DFT results

| Compound | Space group | Case | experiment | Method | m_e* [mₑ] |
|---|---|---|---|---|---|
| Al2 Ga1 N5 Sc2 | R-3m, No. 166 | on the lattice of Sc2InAl2N5 | - | r²SCAN | 0.44 |
| O4 Ta1 Y1 | P2₁, No. 4 | - | - | mBJ | 1.72 |
| wurtzite GaP | P6₃mc, No. 186 | - | GaP (zincblende, F-43m): electron mass = 0.35 m_e (X minimum) | GGA-PBEsol | 0.17 |
| In2 Se4 Sr1 | Cccm, No. 66 | - | - | GGA-PBEsol | 0.20 |
| ordered Ge₀.₅Si₀.₅O₂ | C222₁, No. 20 | +2% uniaxial strain along [001] | - | GGA-PBEsol | 0.53 |
| Al3 Ga2 N8 Sc3 | Pm, No. 6 | - | - | SCAN | 0.31 |
| S5 Se1 Zn6 | P3m1, No. 156 | - | - | GGA-PBE | 0.16 |
| Ge1 Hf3 O8 | Pmmm, No. 47 | - | - | GGA-PBE | 0.33 |
| ordered Sn₀.₅Si₀.₅O₂ | Cmmm, No. 65 | - | - | r2SCAN+D3(BJ) | 0.30 |
| Al3 Bi1 O6 | R3, No. 146 | - | - | GGA-PBE | 0.63 |
| Hf1 S6 Se2 Sn3 | Cm, No. 8 | - | - | GGA-PBEsol | 0.39 |
| A-type Y₂O₃ | P-3m1, No. 164 | - | - | GGA-PBE | 0.80 |